At the transition-state theory on ωB97M-V//r2SCAN+rVV10 level, the reaction [C5H7O2]* + Ru(tmm)(CO)3 → [C5H7O2]Ru(tmm)(CO)2* + CO (Ru(tmm)(CO)3 = tricarbonyl(trimethylenemethane)ruthenium) at a full inhibitor layer of acetylacetone (enol) (bound by Hacac + OH* → C5H7O2* + H2O; 3.1 per nm²), less one molecule per cell, on amorphous Ta2O5 film surface with an areal OH density of 4.7/nm² (1.27 nm² supercell, gas pressure 10 Pa) (remark: not checked against measurements; one patch of a glass that a learned potential made; the slab has a lower form; with estimated vibrations) shows a log10 of the rate constant of the reaction from the adsorbed state in s⁻¹ (250 °C) of -1.6.
At the transition-state theory on optB88-vdW//r2SCAN+rVV10 level, the reaction Hhfac → hfac* + H* (by O-H scission, opening one of the surface's Si-O bonds; Hhfac = hexafluoroacetylacetone (enol)) on amorphous SiO2 with 4.1 OH per nm² (1.45 nm² cell, gas at 10 Pa) (remark: r2SCAN+rVV10 missed its lab check on sticking probabilities; one patch of a glass that a learned potential made; the slab has a lower form; with estimated vibrations) shows a log10 of the rate constant of the reaction from the adsorbed state in s⁻¹ (250 °C) of 0.9.
At the transition-state theory on rev-vdW-DF2//r2SCAN+rVV10 level, the reaction Mo(CO)6 → MoC6O6(NH2)* (in which the surface's Si-N bond parts, with what it took from the surface in brackets) at a full inhibitor layer of pivalic acid (bound by tBuCOOH + NH2* → C5H9O2* + NH3; 3.4 per nm²), less one molecule per cell, on amorphous Si3N4 with 4.3 NH2 and 4.3 NH per nm² (1.16 nm² cell, gas at 10 Pa) (remark: not checked against measurements; its edge-sharing tetrahedra may be unusually reactive; one patch of a glass that a learned potential made; the slab has a lower form; with estimated vibrations) shows a log10 of the rate constant of the reaction from the adsorbed state in s⁻¹ (250 °C) of -11.2.
At the transition-state theory on rev-vdW-DF2//r2SCAN+rVV10 level, the reaction Mo(CO)6 → Mo(CO)6* (between the inhibitors) at a full inhibitor layer of 2,2,6,6-tetramethyl-3,5-heptanedione (enol) (bound by Hthd → C11H19O2* + ½ H2; 1.3 per nm²) on clean (110) facet of W (1.48 nm² supercell, gas pressure 10 Pa) (remark: not checked against measurements; from a constrained structure, not a true saddle; its electronic state is in doubt; the top may be a constrained point on the way into the layer; with estimated vibrations) shows a log10 of the rate constant of the reaction from the adsorbed state in s⁻¹ (250 °C) of -1.8.